DFT results

Si substituting for Hf at the (-111) twin boundary in monoclinic HfO2, substituting for Hf 1.8 Å from the boundary plane, charge 0, one solute atom per 1.32 nm² by DFT-r2SCAN (remark: not checked against measurements) -> solute segregation energy, referenced to a substitutional site in bulk HfO2 (negative values favour segregation) 0.50 eV